{"formula": "Bi10Te3", "sg": "R-3m", "xc": "r²SCAN+D4", "remark": "without scattering by electrons; metallic, and in good metals electrons carry most of the heat; the lattice part leaves out scattering by electrons, so may be too high", "directionally averaged lattice thermal conductivity κ_l at 300 K for a monoisotopic composition (Peierls–Boltzmann equation, r2SCAN) [W/m·K]": 1.54}
{"formula": "Mg3Al2Se6", "sg": "R-3m", "case": "temperature: 300", "xc": "r²SCAN+rVV10", "directionally averaged lattice thermal conductivity κ_l at 300 K for a monoisotopic composition (Peierls–Boltzmann equation, r2SCAN) [W/m·K]": 5.15, "r2SCAN BTE 4ph share of heat-carrying phonon scattering at T = 300 K [%]": 7.5, "r2SCAN BTE mean free path Λ_50 at 50% thermal conductivity accumulation at 300 K [nm]": 27.3}
{"formula": "Ga2Si2O7", "sg": "C2/c", "case": "temperature: 300, grain: 50", "xc": "r2SCAN meta-GGA", "directionally averaged lattice thermal conductivity κ_l at 300 K for a monoisotopic composition (Peierls–Boltzmann equation, r2SCAN) [W/m·K]": 12.87, "r2SCAN BTE 4ph share of heat-carrying phonon scattering at T = 300 K [%]": 7.3, "r2SCAN BTE mean free path Λ_50 at 50% thermal conductivity accumulation at 300 K [nm]": 113.0, "proportion of κ_lat remaining with grain-boundary scattering in 50 nm grains at 300 K (r²SCAN meta-GGA) [%]": 39}
{"formula": "Tb2NCl2", "sg": "P-3m1", "xc": "r²SCAN+D4", "remark": "without scattering by electrons; metallic, and in good metals electrons carry most of the heat; the lattice part leaves out scattering by electrons, so may be too high", "directionally averaged lattice thermal conductivity κ_l at 300 K for a monoisotopic composition (Peierls–Boltzmann equation, r2SCAN) [W/m·K]": 12.44}